transition-state theory on optB88-vdW//r2SCAN+rVV10 (no better than guessing on published processes) run on bare Mo(110) surface relative to amorphous SiO₂ with 4.1 OH nm⁻², initial uptake of Mo(CO)6 after the inhibitor butyl(dimethylamino)dimethylsilane (100 Pa; a layer with a one-molecule gap in each cell wherever it stays), precursor at 10 Pa (remark: r2SCAN+rVV10 missed its lab check on sticking probabilities; first steps on ideal surfaces, not a film's selectivity; one patch of a glass that a learned potential made; the slab has a lower form; this approach missed its lab check on selectivity; uptake on Mo(110) may be too high; uptake on SiO2 is rough) finished: log10 of the uptake rate on Mo(110) over that on SiO2 (150 °C) = 11.8, log10 of the uptake rate on Mo(110) over that on SiO2 (250 °C) = 10.3, log10 of the uptake rate on Mo(110) over that on SiO2 (350 °C) = 9.3
r2SCAN-D4//ωB97X-D3(BJ) run on gas-phase ion-pair formation e⁻ + [LiH]2 → LiH⁺ (as loosely held pieces) + LiH⁻ + e⁻ (remark: not checked against measurements) finished: thermochemical threshold energy at 0 K = 9.13 eV
ωB97M-V without VV10//ωB97X-D3(BJ) run on gaseous SbCl2(SMe), name: dichloro(methanethiolato)antimony (remark: not checked against measurements) finished: mean static electronic polarizability = 15.3 Å³
r2SCAN molecular dynamics run on fluorine-terminated silicon (100) in the 2×1 reconstruction (one F at each end of every dimer), one impact of a neutral 50 eV Ar atom, incident along the normal, on a line that passes 1.31 Å from Si 2.5 Å below the top and 0.63 Å from Si 3.9 Å below the top, slab at 0 K, depths below the host's highest atom, negative above it (remark: one trajectory, not a mean) finished: kinetic energy of the slab (at 521 fs) = 6.16 eV
ωB97M-V/SMD//B3LYP-D4 run on transition state in the aqueous cleavage of the Ge-H bond of GeH(GeH3)2-H (a cluster model of germanium) by water (helped by NH3), 3 further explicit waters, etchant at 1 mol/L, direct path with no adduct; at this point: Ge-O forms, Ge-H breaks and H transfer finished: Ge-H Wiberg bond order (bond to the leaving group) = 0.28, intrinsic atomic orbital charge on the central Ge = 0.43 e, intrinsic atomic orbital charge on the leaving H = -0.29 e, Ge-O Wiberg bond order (forming bond) = 0.49
ωB97X-D3(BJ) run on bimolecular oxidative-addition reaction between Pt(CH₃)₂(g) and CH₃CH₂I(g) producing Pt(C₂H₅)(CH₃)₂I(g) finished: Hirshfeld charge on the Pt in the first reactant = 0.17 e, C-I distance (reacting bond in the second reactant) = 2.13 Å, C-I Mayer bond order (reacting bond in the second reactant) = 1.03, Hirshfeld charge on the C at the reaction site in the second reactant = -0.08 e
CCSD(T) with measured sublimation enthalpies and rev-vdW-DF2's formation energy of the solid run on reaction 2 Rh(acac)(CO)2(g) + 5 Al(CH3)3(g) → Rh2Al5(s) + 2 CH3CCC(CH3)O(g) + 13/2 C2H2(g) + 6 CO(g) + 17 H2(g), acac: acetylacetonate finished: reaction enthalpy at 298 K = 20.47 eV
HSE06 on r2SCAN geometries run on non-crystalline In–Ga–Zn oxide with [In]:[Ga]:[Zn] = 5:1:3, In atom (neighbours O at 2.08, 2.15, 2.16, 2.18 and 2.19 Å; nearest metal Zn at 3.16 Å; 5.02 Å from the defect) at an O vacancy (charge +1; the missing O was bonded to 2 In, 1 Ga and 1 Zn; nearest metals In at 2.1 Å, Zn at 2.3 Å, In at 2.6 Å, In at 3.2 Å and Ga at 3.2 Å) (remark: a learned potential made the glass; it may ionize in a larger cell; this form is never the stable one in HSE06) finished: net s spin on the atom (in its PAW sphere) = 0.005 electrons, net p spin on the atom (in its PAW sphere) = 0.000 electrons, net d spin on the atom (in its PAW sphere) = 0.000 electrons